First-principles data

KHf2S4 [Pmmn, no. 59] | DFT-r2SCAN | formation energy: -1.83 eV per atom
CsCuHfSe3 [P21/m, no. 11] | r²SCAN+rVV10 | shear modulus: 22 GPa | Young's modulus: 54 GPa